Formula, Space group, Method, Remark, Result
SnZnTe₂ (tin zinc telluride), P-6m2, LDA, doubtful: the gap is so narrow that the bands may be crossed or inverted, computed bandgap energy 0.14 eV
SnCdSe₂ (tin cadmium selenide), R3m, PBEsol, -, direction-averaged hole mass mh (harmonic mean) 0.684 mₑ; GH 13.40 GPa; Young's modulus (Voigt–Reuss–Hill average) 36.27 GPa; νH 0.353; longitudinal wave velocity of the polycrystalline aggregate 3.227 km/s